PBEsol on r2SCAN+rVV10 geometries gives an unsupported 6-cation-layer Hf0.5Zr0.5O2 (-111) slab cleaved from the monoclinic P21/c phase (Hf and Zr in alternate planes, bare, doped with 2 Nd for Hf and 1 O vacancy per 44 Å² cell, dopants in the outermost cation layer) (remark: not checked against measurements) a solution energy of Nd taking up hexagonal Nd2O3 and giving off monoclinic HfO2 of -0.476 eV per Nd and a vacuum-level step change ΔΔE_vac (doped minus undoped, dopant side minus opposite side) of -1.32 eV. r2SCAN on r2SCAN+rVV10 geometries gives an unsupported 6-cation-layer slab model of the rutile (P42/mnm) TiO2 (110) surface (2×1 cell, bare, doped with 2 Nd for Ti and 1 O vacancy per 38 Å² cell, dopants in the second cation layer) (remark: not checked against measurements) a solution energy (taking up hexagonal Nd2O3 and giving off rutile TiO2) of 0.541 eV per Nd and a vacuum-level step change ΔΔE_vac (doped minus undoped, dopant side minus opposite side) of 0.18 eV. r2SCAN on r2SCAN+rVV10 geometries predicts that an unsupported 6-cation-layer HfO2 (001) slab cleaved from the monoclinic P21/c phase (2×1 cell, bare, doped with 2 Nd for Hf and 1 O vacancy per 53 Å² cell, dopants in the middle layers) (remark: not checked against measurements; the doped film is only metastable) has a solution energy of Nd taking up hexagonal Nd2O3 and giving off monoclinic HfO2 of 0.915 eV per Nd and a magnitude of the doping-induced change in the vacuum-level step of 0.59 eV.